Calculated properties

## RbS$_5$Tl in Cm
r²SCAN+rVV10 results
m* of holes at 12° from the normal to (100): 1.2 m_0
hole effective mass along b: 1.3 m_0
hole eff. mass (12° from c): 3.6 m_0

## GeLi$_2$MgS$_4$ in Pmn2$_1$
DFT-r2SCAN results
hole effective mass along the a axis: 0.68 m_0
m$_h$* along c: 3.9 m_0
hole effective mass along b: 19 m_0

## C$_4$H$_8$AgNO$_3$S$_2$ in P2$_1$/c
r²SCAN+rVV10 results
hole effective mass along the a axis: 1.4 m_0
effective hole mass along the ab-plane normal: 5.8 m_0
hole effective mass along b: 16 m_0

## In$_2$O$_7$V$_2$ in Cm
r²SCAN+U results
valence-band hole effective mass at an angle of 22° to a: 1.3 m_0
hole effective mass along b: 2.1 m_0
effective hole mass along a direction tilted 22° from the normal to the a–b plane: 6.5 m_0

## C$_8$H$_6$Br$_2$HgN$_4$ in P2$_1$/c
r²SCAN+rVV10 results
valence-band hole effective mass at an angle of 6° to a: 0.80 m_0
effective hole mass along a direction tilted 6° from the normal to the a–b plane: 2.2 m_0
hole effective mass along b: 2.8 m_0

## CdSn$_2$F$_6$·6H$_2$O in P$\bar{1}$
r²SCAN+rVV10 results
hole effective mass at 10° from the b axis: 3.0 m_0
m* of holes at 18° from the normal to (100): 7.2 m_0
effective hole mass along a direction tilted 22° from the normal to the a–b plane: 15 m_0

## C22H30CdCl2N10O6S2 in P-1
r²SCAN+rVV10 results
hole eff. mass (22° from [1$\bar{1}$1]): 1.9 m_0
hole eff. mass (19° from [011]): 7.3 m_0

## YAuS2 in P63/mmc
r²SCAN+rVV10 results
hole effective mass m$_h$* in the (001) plane: 0.77 m_0
m$_h$* along c: 0.39 m_0

## RbNaCa2Cl6 in R3
r²SCAN+rVV10 results
hole effective mass m$_h$* in the (001) plane: 4.8 m_0
m$_h$* along c: 7.5 m_0

## monoclinic F$_6$GaLi$_3$
DFT-r2SCAN results
m$_h$* along c: 21 m_0

## I$_2$SYb$_2$ in R$\bar{3}$m
r²SCAN+rVV10 results
hole effective mass m$_h$* in the (001) plane: 9.8 m_0

## BaRb$_2$Se$_4$Sn in I$\bar{4}$2m
r²SCAN+rVV10 results
hole effective mass m$_h$* in the (001) plane: 1.6 m_0
m$_h$* along c: 2.8 m_0

## C$_{18}$H$_{20}$O$_2$ in P$\bar{1}$
r²SCAN+rVV10 results
hole effective mass m$_h$* at 10° from the b* axis: 3.4 m_0
hole eff. mass (5° from [101]): 10 m_0

## C22H42 in P-1
r²SCAN+rVV10 results
valence-band hole effective mass at an angle of 4° to a: 2.4 m_0
hole effective mass m$_h$* at 5° from the b* axis: 13 m_0

## F$_6$FeGa in R$\bar{3}$
r²SCAN+U results
hole effective mass m$_h$* in the (001) plane: 2.9 m_0
m$_h$* along c: 2.0 m_0

## O$_7$Ta$_2$Zn$_2$ in C2/c
DFT-r2SCAN results
hole effective mass along b: 2.6 m_0
valence-band hole effective mass at an angle of 22° to a: 3.1 m_0
hole eff. mass (7° from [101]): 5.0 m_0

## BaCs$_2$F$_6$Sr in P2$_1$/c
DFT-r2SCAN results
hole eff. mass (8° from [10$\bar{1}$]): 3.7 m_0
m* of holes at 27° from the normal to (100): 3.8 m_0
hole effective mass along b: 3.8 m_0

## BKS$_3$Tl$_2$ in P2$_1$/m
r²SCAN+rVV10 results
hole eff. mass (12° from [10$\bar{1}$]): 0.36 m_0
hole effective mass along b: 0.66 m_0
hole eff. mass (23° from [101]): 4.5 m_0

## AsF$_{10}$H$_2$Tl in P2$_1$/c
r²SCAN+rVV10 results
hole effective mass along the a axis: 1.1 m_0
hole effective mass along b: 1.2 m_0

## Ca2Zn2P3 in C2/m
DFT-r2SCAN results
hole effective mass along b: 0.20 m_0
effective hole mass along a direction tilted 5° from the normal to the a–b plane: 0.61 m_0
valence-band hole effective mass at an angle of 5° to a: 4.7 m_0

## K3Na3MgBr8 in R-3m
r²SCAN+rVV10 results
hole effective mass m$_h$* in the (001) plane: 3.1 m_0
m$_h$* along c: 7.2 m_0

## F$_8$Sn$_2$Zr in C2/m
r²SCAN+rVV10 results
hole effective mass along b: 1.4 m_0
m* of holes at 5° from the normal to (100): 1.4 m_0
hole eff. mass (5° from c): 4.3 m_0

## HfSe4Br2Cl4 in P-1
r²SCAN+rVV10 results
hole eff. mass (18° from [1$\bar{1}$$\bar{1}$]): 1.8 m_0
effective hole mass along a direction tilted 15° from the normal to the a–b plane: 4.3 m_0
valence-band hole effective mass at an angle of 15° to a: 19 m_0

## C24H20AsI in I-4
r²SCAN+rVV10 results
hole effective mass m$_h$* in the (001) plane: 22 m_0

## AgCu3O2 in R-3m
DFT-r2SCAN results
hole effective mass m$_h$* in the (001) plane: 0.90 m_0
m$_h$* along c: 1.4 m_0

## Bi$_2$RaTh in R$\bar{3}$m
r²SCAN+rVV10 results
hole effective mass m$_h$* in the (001) plane: 0.34 m_0
m$_h$* along c: 0.74 m_0

## BO$_3$Sb in C2/c
r²SCAN+rVV10 results
m$_h$* along c: 3.1 m_0
hole effective mass along b: 4.7 m_0
m$_h$* normal to the bc plane: 8.6 m_0

## F$_6$MgTe in R$\bar{3}$
DFT-r2SCAN results
hole effective mass m$_h$* in the (001) plane: 18 m_0
m$_h$* along c: 2.9 m_0

## delafossite CuN$_2$Ta in R$\bar{3}$m
DFT-r2SCAN results
hole effective mass m$_h$* in the (001) plane: 0.34 m_0
m$_h$* along c: 0.60 m_0

## C$_{20}$H$_{24}$CuN$_2$O$_4$ in P$\bar{1}$
r²SCAN+rVV10 results
effective mass of holes in the [110] direction: 2.0 m_0

## Rb$_3$S$_6$UY$_2$ in C2/m
r²SCAN+rVV10 results
hole effective mass along b: 5.8 m_0
hole effective mass along the a axis: 5.9 m_0

## CaCoSi4O10 in Ccce
r²SCAN+U results
hole effective mass along b: 11 m_0
hole effective mass along the a axis: 11 m_0